DFT results

crystal; symmetry; case; method; result; experimental value
C4H9PO4S; #7; -; DFT-LDA; average electron effective mass 3.33 m₀; -
Cd1 Se1 Te1 Zn1; #129; -; HSE06 hybrid DFT; calculated Eg 0.0 eV; -
AgFeIr2; Fm-3m; -; HSE06 hybrid DFT; net spin moment 1.4 μB per atom; -
La2FeAlO6; C2/m; -; optB88-vdW; calculated Eg 0.5 eV; -
Na2 Pt1 S2; #71; +1.6% strain along [010], no Poisson relaxation; HSE06 hybrid DFT; calculated Eg 1.8 eV; -
In1 Mo3 O9; #183; +2.4% strain applied along the [0001] axis; PBEsol+SOC; net spin moment 0.1 μB per atom; -
Cu1 K5 O2 Te1; #123; -; GGA-PBEsol; formation energy -1.1 eV atom⁻¹; -
Pt3 W1; #123; keeping the WNi3 lattice; TPSS; "D(E) averaged from about 0.2 eV below to about 0.2 eV above EF 0.544 states/eV per atom; Fermi velocity averaged over the Fermi surface 6.535 10⁵ m/s"; -
Kr; #194; pressure: 0.5 GPa; r2SCAN+D3(BJ); calculated direct band gap 8.089 eV; Kr (solid, Fm-3m) at ambient pressure: band gap 11.61 eV
In3 Mn2 Ni1; #123; (110) in-plane biaxial strain of +3%; GGA-PBEsol; "lattice parameter a 3.010 Å; unit cell dimension c 10.99 Å; crystal density 8.567 g/cm^3; avg. NN distance rNN 2.737 Å; shortest Ni–X distance (X in the first shell) 2.659 Å; longest Ni bond length in the first coordination shell 3.010 Å"; -
Pb2 S1 Se5 Zn4; #8; keeping the Cd2Zn4SSe5 lattice; HSE06 hybrid DFT; calculated Eg 1.8 eV; -
Co7 Rh1; #187; (11-20) in-plane biaxial strain of -2.4%; r2SCAN meta-GGA; cell volume per atom 11 Å³ per atom; -